First-principles data

With r2SCAN, we obtain for a C–Zn defect pair (C_Al–Zn_Al) in alpha-Al2O3 (net charge 0 e) (remark: such values missed their lab check) a ΔE_B(O 1s) w.r.t. perfect bulk (initial-state approx., 1 atom, 0.9 Å from defect center) of 2.31 eV, a ΔE_B(O 1s) w.r.t. perfect bulk (initial-state approx., 1 atom, 1.9 Å from defect center) of 2.49 eV, a ΔE_B(O 1s) w.r.t. perfect bulk (initial-state approx., 1 atom, 2.0 Å from defect center) of -0.31 eV, a ΔE_B(O 1s) w.r.t. perfect bulk (initial-state approx., 1 atom, 2.2 Å from defect center) of -0.07 eV, an O 1s binding energy shift from the defect-free crystal in the initial-state approximation, for one atom 2.7 Å from the defect centre (lower value of 2 site types at this distance) of -0.17 eV and an O 1s BE shift vs. defect-free bulk in the initial-state approximation (single atom 2.7 Å from the defect centre, higher-valued of 2 environments at this distance) of 2.63 eV. Calculations on WRh3 (P63/mmc) (r2SCAN structure) with HSE06 yield an average carrier speed at the Fermi level of 5.02 ×10⁵ m/s. With LDA, we obtain for vacancy-compensated Sr-doped Hf0.5Zr0.5O2 (monoclinic, P21/c) with 3.12% Sr on cation sites and 1.56% vacancies on O sites (zero pressure, one Zr16Hf15SrO63 SQS) (remark: not checked against measurements) an energy relative to the polar orthorhombic Pca2_1 phase of -29.7 meV per formula unit. Calculations on gaseous Si(CH2Ph)Cl3 (name: (benzyl)trichlorosilane) with r2SCAN-D4//ωB97X-D3(BJ) (remark: not checked against measurements) yield a VIE of 8.71 eV, an ionization energy (adiabatic) of 8.43 eV and a vertical detachment energy (VDE) of the anion of 2.70 eV. With B3LYP-D4/C-PCM, we obtain for the aqueous reaction SiH(OH)2-NHSiH3 + OH⁻ (Si–N scission, SiN_x cluster model) (associative pathway, 3 additional explicit waters, etchant concentration 1 mol/L) (remark: this method missed its lab check; ωB97M-V's Si-N barriers are far below those from measured etch rates) a Gibbs free energy rise ΔG (25 °C, between the two barrier-defining points of ωB97M-V) of 66.3 kJ mol⁻¹. With rev-vdW-DF2 with HSE06 band edges, we obtain for a Mo interstitial defect (Mo_i) in m-HfO2 (Δμ_i = 0 for all elements, relative to the elemental phases) (remark: a lower state may be missing; not checked against measurements) an energy of defect formation with the Fermi level at the gap centre of 4.38 eV and a stable charge state q at midgap E_F of 2 e. With rev-vdW-DF2, we obtain for an isolated Pt adatom on single-layer MoS2 (unreacted adsorbed state) (remark: the same calculation in r2SCAN+rVV10 missed its lab check; the program warned about an electronic state) an energy released on adsorbing a free atom from vacuum (positive if exothermic) of 3.08 eV. Calculations on non-polar orthorhombic (Pbcn) HfO2 with Co on 3.12% of the cation sites and compensating vacancies on 1.56% of the O sites (stress-free, one quasi-random Hf31CoO63 cell) with LDA (remark: not checked against measurements) yield a minimum pseudocubic lattice parameter of 4.891 Å, an intermediate pseudocubic lattice parameter of 5.139 Å and a maximum pseudocubic lattice parameter of 5.614 Å. With ωB97M-V//ωB97X-D3(BJ), we obtain for gaseous CrCl2 (name: chromium dichloride) a proportion of Cr 3d character in the extra electron's orbital in the optimised anion structure of 60 %, a proportion of Cr 4s character in the extra electron's orbital in the optimised anion structure of 37 % and an rms radius of the anion orbital holding the extra electron after geometry relaxation of 1.5 Å. With ωB97M-V/SMD//B3LYP-D4, we obtain for the second intermediate in the aqueous cleavage of the Si-N bond of SiF2-NH in the ring SiF2NH(SiH2NH)2 (a cluster model of silicon nitride) by HF with H3O⁺ (3 further explicit waters, etchant at 1 mol/L, its parts already together, associative path; at this point: adduct) a Wiberg bond index (WBI) for the Si-N bond to the departing group of 0.43, a q_IAO(central Si) of 1.95 e and a charge of the departing N atom in the intrinsic atomic orbital basis of -0.95 e. With scalar-relativistic CCSD(T), we obtain for an isolated pair of neutral C and Cs atoms (lowest electronic state found, relative to the separate atoms) (remark: not checked against measurements) an energy relative to the separated atoms at R = 0.45 Å of 949.5 eV, an energy relative to the separated atoms at R = 0.5 Å of 709.9 eV, an energy relative to the separated atoms at R = 0.6 Å of 410.8 eV, an energy relative to the separated atoms at R = 0.7 Å of 252.0 eV, an energy relative to the separated atoms at R = 0.8 Å of 162.7 eV and an energy relative to the separated atoms at R = 0.9 Å of 107.8 eV. Calculations on the model's 81 O atoms bonded to three Sn in the rutile SnO2 in a stack of amorphous SiO2 on rutile SnO2(101) with PBEsol on HSE06 geometries (remark: atoms' shifts narrowly missed their lab check; one small model of the interface) yield a mean initial-state O 1s binding-energy shift (relative to the mean line inside the rutile SnO2) of 0.03 eV, a lowest initial-state O 1s binding-energy shift (relative to the mean line inside the rutile SnO2) of -0.35 eV and a highest initial-state O 1s binding-energy shift (relative to the mean line inside the rutile SnO2) of 0.56 eV. With r2SCAN + Boltzmann transport with a constant mean free path, we obtain for PdSe (P42/m) (geometry optimized at the r²SCAN level) (remark: this method missed its lab check; its Fermi surface is small, so slight doping could change this greatly; it has a gap, or nearly one, in some functional, so may be no metal; the bands' parts of the mean Hall coefficient nearly cancel, so unequal scattering could change even its sign) a weak-field ordinary Hall coefficient at 295 K with the magnetic field along the a axis of -4.55 ×10⁻¹⁰ m³/C, a low-field ordinary R_H (295 K, H ∥ c) of -60.9 ×10⁻¹⁰ m³/C and a direction-averaged ordinary low-field Hall coefficient R_H at 295 K (negative for electrons) of -23.3 ×10⁻¹⁰ m³/C. With r2SCAN + one-dimensional multiphonon theory with HSE06 coupling, we obtain for a Ga–Pt defect pair (Ga_Si–Pt_Si) in Si (net spin moment: 0 μB for charge +1, 1 μB for charge 0) (remark: such values missed their lab check badly, and real capture can be far faster) a hole capture cross section by direct multiphonon emission at 300 K for the defect in charge state 0 of 1.6e-15 cm². Calculations on oxygen vacancy in amorphous mixed In–Ga oxide, metal ratio In:Ga = 2:1 (180-atom supercell, sample 1) with HISS (remark: a learned potential made the glass; not checked against measurements) yield a migration energy for long-range transport measured from the global-minimum site, charge state +2 of 1.38 eV. Calculations on wurtzite Zn0.67Mg0.33O:Al with 12.5% cation-site substitution and 6.25% of cation sites vacant for charge compensation (zero pressure, one Zn23Mg16Al6O48 SQS) with r2SCAN+rVV10 yield a mass density of 4.272 g/cm3, an ω_eff,⊥ of the polar phonons (⊥ c) of 447 cm^-1 and an effective polar phonon frequency along the c axis of 386 cm^-1. Calculations on CaTiO3 (perovskite, 8 f.u. cell, 1 Y in place of Ca, 1 Al in place of Ti) (single SQS, zero stress, space group P1, pseudocubic axes with a ≤ b ≤ c) with LDA (remark: the same calculation in PBEsol on the r2SCAN+rVV10 structure missed its lab check) yield an ε_∞ along a of 5.91, a clamped-ion permittivity along the b axis of 5.98 and an ε^∞_cc of 5.87. Calculations on one hydrogen atom introduced into the amorphous Ti42Si8N50 structure (averaged over supercells, no ZPE correction) with PBEsol on rescaled r2SCAN geometries (remark: not checked against measurements; the glass itself settled at a site, which makes this unsure; a learned potential made the glass) yield a solution energy per atom at the energetically most favourable site, relative to H2(g) of -0.65 eV. Calculations on an In atom (neighbours O at 2.11, 2.14, 2.15, 2.17 and 2.18 Å; nearest metal Ga at 3.17 Å; 2.36 Å from the defect) at an O vacancy (charge +2; the missing O was bonded to 4 In; nearest metals In at 2.1 Å, In at 2.4 Å, In at 2.5 Å, In at 2.6 Å and Zn at 3.7 Å) in a-InGaZnO (In:Ga:Zn = 5:1:3) with r2SCAN (remark: not checked against measurements; a learned potential made the glass; without the cell's charged background, about 0.2 eV higher per unit of positive charge; with the core hole its sign may differ) yield an In 1s binding energy shift in the initial-state approximation, relative to the In mean in the pristine film of 0.40 eV and an initial-state chemical shift of the In 1s XPS binding energy from the same atom's defect-free value of 0.61 eV. With r2SCAN+rVV10, we obtain for Ca/1H-WS2 free-standing monolayer with a four-S vacancy cluster made of two adjacent empty columns (one Ca atom) (activated state for permeation through the membrane) a distance of the atom from the monolayer mid-plane of 0.00 Å, a Bader charge of Ca of 1.33 e, a Hirshfeld magnetic moment of Ca of 0.16 μB, a net magnetic moment (spin) of 2 μB, a closest Ca–W distance of 2.71 Å and a closest Ca–S distance of 3.00 Å. With ωB97M-V/SMD//B3LYP-D4 with no outer waters, we obtain for aqueous [MoO2(C3H4O3)(OH)(H2O)]⁻ (distorted octahedral, singlet, ligand bound by 1 alcohol O and 1 carboxyl O; ligand, in any protonation state: L-lactate) a Wiberg bond order from Mo to the ligand's alcohol O of 0.73, a Mo–ligand Wiberg bond order (carboxyl O donor) of 0.31, a molybdenum–oxo Wiberg bond order (WBO) of 1.65, a Wiberg bond order of the Mo–hydroxide bond of 0.73 and a Wiberg index of the molybdenum–water bond of 0.12. With ωB97M-V//ωB97X-D3(BJ), we obtain for gaseous In(O)Me (name: methyloxoindium) an energy of the optimised cation relative to the vertically ionised molecule of -0.25 eV. Calculations on GaN:Ca,Si (4.17 and 4.17 cat%, respectively), layered hexagonal structure with the layers fixed flat (zero pressure, one Ga44Ca2Si2N48 SQS) with HSE06 on r2SCAN+rVV10 geometries (remark: this method missed its lab check) yield a theoretical VBM–CBM gap (counting any defect levels) of 2.67 eV. Calculations on the gas-phase reaction Rh(acac)(C4H6) → Rh(C4H6) + acac (C4H6: butadiene, acac: acetylacetonato) with a collision-limit estimate on PBE0-D3(BJ) (remark: not checked against measurements) yield a log10 of an upper bound on the high-pressure rate constant in s⁻¹ at 200 °C of -24.7, a log10 of an upper bound on the high-pressure rate constant in s⁻¹ at 300 °C of -16.7 and a log10 of an upper bound on the high-pressure rate constant in s⁻¹ at 400 °C of -11.0.